orthorhombic CuPt2 [Cmcm], (100) face, 3.8 Å thick by SevenNet-l3i5 (machine-learned potential) => surface energy 1.6 J/m2
Pb4SnS5 [C2/m] by r2SCAN => formation energy -0.6 eV/atom
orthorhombic ReWSSe3 [Pmn2_1], sheet, number of layers: 2 by rVV10 (remark: doubtful: the cells may differ in a second way, such as a distortion that only some of them made, so their differences needn't come from the stated change) => cleavage energy 0.5 J/m2
tetragonal Cd2OSe [I-42d] by r2SCAN+D4 => formation energy -0.9 eV/atom
tetragonal W2K4OCl10 [I4/mmm], neutral potassium vacancy (10-fold site), 34-atom simulation cell by r2SCAN-L => density of states within about 0.4 eV of the Fermi level 0.635 states/eV per atom
monoclinic PuNa5O6 [C2/m] by PBEsol => largest spin moment on one atom 1.083 μB
tetragonal MoZr5 [P4/mmm], (101) face, 9.5 Å thick by LDA => work function 3.6 eV
orthorhombic HgS [Cmc2_1] by MACE-MPA-0 (machine-learned potential) => shear modulus (Hill average) 14.95 GPa, Young's modulus (Hill average) 40.60 GPa, Poisson's ratio (Hill average) 0.358, longitudinal speed of sound in a polycrystal 3.080 km/s, transverse speed of sound in a polycrystal 1.450 km/s, elastic Debye temperature 161.6 K [measured: HgS (cinnabar, P3121): longitudinal speed of sound = 2.4 km/s, transverse speed of sound = 1.27 km/s; HgS (phase not stated): Debye temperature = 152 K (calorimetric, extrapolated to 0 K)]